WS2, sheet, -1% biaxial strain in its plane | PBEsol | lowest zone-center optical phonon frequency (negative if imaginary) 297.1 cm^-1
LiF$_5$ (#141) | PBE0 | calculated band gap E$_g$ 2.60 eV
hexagonal Pd$_2$Si, -1% (11$\bar{2}$0) biaxial strain | HISS | calculated band gap E$_g$ 0.00 eV; vs measured: unstrained Pd2Si (P-62m): band gap = 0 eV (a metal, no gap)
Ga$_4$In$_3$BN$_8$ (#156) | r2SCAN | cell volume per atom 12.3 Å^3/atom
AlY$_4$P$_5$ (#87) | PBEsol | formation enthalpy -1.31 eV per atom
CuCo$_3$Ru (#160) | PET-OMat-S (machine-learned potential) | formation enthalpy 0.15 eV per atom
Mn$_2$N (#58), +1% (001) biaxial strain | r2SCAN | maximum first-shell bond length around nitrogen 1.999 angstrom | (001) out-of-plane strain -0.436 %
PdMo$_8$ (#139) | SevenNet-0 (machine-learned potential) | elastic modulus C$_{44}$ 37.57 GPa | isotropic Poisson ratio (VRH) 0.433 | v$_L$ (polycrystal) 5.264 km s⁻¹ | isotropic aggregate V$_S$ 1.803 km s⁻¹ | elastic Debye temperature θ$_D$ 243.2 K
YGeNO$_2$ (#24) | DSH | calculated E$_g$^dir 2.983 eV
MnTaSe$_5$ (#11), uniaxially strained by -0.75% along [010] | HSE06 (remark: not the ground state) | magnetic moment 0.56 μ_B/atom
InCr$_2$VB$_4$ (#47) | LDA (remark: doubtful: it includes the strain energy of another functional's geometry) | formation enthalpy -0.47 eV per atom
Rh$_6$TiHf (#123), +2.4% (001) biaxial strain | PET-MAD-S 1.6 (machine-learned potential) | cell volume per atom 14.8 Å^3/atom